DFT results

HLE16 run on Cs2AuMnBr6 in I4/mmm, no. 139 finished: net magnetic moment μ = 0.40 μB/atom
r2SCAN meta-GGA run on Pt9ZnIn2 in P4/mmm, Co substituting for Pt (site 1 of 4), 1 in 18 finished: DOS within ~0.4 eV of EF = 0.647 states/eV per atom, near-EF spin polarization = 0.97 %, total spin magnetic moment of the cell = 1.913 μB, largest single-site spin moment (m_max) = 2.101 μB
r²SCAN+rVV10 run on MnSeTe in P3m1, no. 156 finished: DOS within ~0.2 eV of EF = 0.366 states/eV per atom, Fermi velocity averaged over the Fermi surface = 5.181 10⁵ m/s, near-EF spin polarization = 63.70 %, largest single-site spin moment (m_max) = 3.587 μB
r2SCAN meta-GGA run on Ga4BAs5 in R3m, no. 160, neutral Ga vacancy defect (Vac_{Ga}) (site 1 of 4), 40-atom simulation cell, with respect to the elemental phases (remark: doubtful: two programs disagree under PBEsol) finished: E_form = 2.99 eV
DFT (PBEsol) run on CaMgIn in I4/mmm, Cd substituting for Mg, 1 in 10 finished: DOS within ~0.4 eV of EF = 0.656 states/eV per atom
HSE06 hybrid DFT run on Sc6C2Bi3(101) surface in I4/mmm, no. 139, d_slab = 4.3 Å (remark: doubtful: it includes the strain energy of another functional's geometry) finished: surface energy = 0.95 J m-2
DFT (PBEsol) run on AcZnPO(100) surface in P4/nmm, no. 129, d_slab = 14.3 Å finished: E_vac − E_VBM = 3.79 eV
r2SCAN meta-GGA run on MnB2 in P6/mmm, no. 191, W dopant on a Mn site (W_{Mn}), 1 out of 8 (remark: not the ground state) finished: DOS within ~0.4 eV of EF = 0.339 states/eV per atom, near-EF spin polarization = 43.00 %, total spin magnetic moment of the cell = 22.26 μB, largest single-site spin moment (m_max) = 3.323 μB
DFT (PBEsol) run on ordered Hg0.5Zn0.5S in Pmn2_1, no. 31 finished: E_form = -0.50 eV atom⁻¹
rVV10 run on Zr4TaS10 in C2/m, no. 12, atomically thin sheet, 1 ML finished: cleavage energy = 0.39 J m-2
BEEF-vdW run on Ga5NAs4 in Imm2, no. 44 (remark: doubtful: it includes the strain energy of another functional's geometry) finished: E_form = -0.22 eV atom⁻¹
rVV10 run on InClBr2 in C2, no. 5, atomically thin sheet, 1 ML finished: theoretical energy gap = 2.80 eV